Computed values

[DFT (r2SCAN)] HfPt3Zn2 in P-3m1: small-sphere absorption in water over the 400–700 nm range = 24 μm²/μm³, small-sphere absorption in water over the 700–1350 nm range = 4.2 μm²/μm³
[DFT (r2SCAN)] ScCu2AgGa2 in P-3m1, No. 164: small-sphere absorption in water over the 400–700 nm range = 22 μm²/μm³, small-sphere absorption in water over the 700–1350 nm range = 4.5 μm²/μm³